Q: What does PBEsol give for the (001) surface plane of AlTi in #12 (film thickness 4.3 Å)?
A: The mean nearest-neighbour distance is 2.659 Å, the film thickness measured between the outermost atomic centers is 2.420 Å and the smallest interatomic separation is 2.620 Å.

Task: estimate the PBE result for a (0001) slab of Co (around 10 angstroms thick, outermost cobalt swapped out for aluminum).
Answer: mean nearest-neighbour distance 2.478 Å, z_max − z_min of the atomic positions 8.249 Å and shortest interatomic distance between a substituted site and the remainder of the film 2.556 Å

Task: estimate the PBEsol result for the (11-20) surface plane of CuPt-ordered In0.5Ga0.5As (film thickness 6.2 Å).
Answer: mean nearest-neighbour distance 2.501 Å, film thickness measured between the outermost atomic centers 4.813 Å and smallest interatomic separation 2.443 Å

Task: estimate the PBEsol result for the (11-20) surface of hcp Y in P63/mmc (7.2 Å film).
Answer: mean nearest-neighbour distance 3.396 Å, film thickness measured between the outermost atomic centers 5.274 Å and smallest interatomic separation 3.358 Å

Task: estimate the PBEsol result for the (100) surface of C49 TiSi2 in Cmcm (3.5 Å film).
Answer: mean nearest-neighbour distance 2.432 Å, film thickness measured between the outermost atomic centers 2.372 Å and smallest interatomic separation 2.370 Å

Task: estimate the LDA result for the (100) surface plane of SnAg3 in #59 (film thickness 7.1 Å).
Answer: mean nearest-neighbour distance 2.876 Å, film thickness measured between the outermost atomic centers 4.998 Å and smallest interatomic separation 2.814 Å

Q: What does PBEsol give for the (10-10) surface plane of hcp Ag (film thickness 7.4 Å)?
A: The mean nearest-neighbour distance is 2.811 Å, the film thickness measured between the outermost atomic centers is 5.597 Å and the smallest interatomic separation is 2.797 Å.

Q: What does PBE give for the (110) surface of zinc-blende InP in F-43m (4.2 Å film)?
A: The mean nearest-neighbour distance is 2.507 Å, the film thickness measured between the outermost atomic centers is 2.575 Å and the smallest interatomic separation is 2.507 Å.